Calculated properties

According to AM05, Ge1 Ni3 Pd3 Si2 in P-6 has a calculated electronic band gap of 0.0 eV.
At the WC level, Cu1 La1 O1 Se1 in P4/nmm (-1% isotropic strain within the (001) plane) shows a calculated electronic band gap of 1.4 eV. Experiment gives unstrained Cu1 La1 O1 Se1 (tetragonal, P4/nmm) a band gap of 2.82 eV (direct).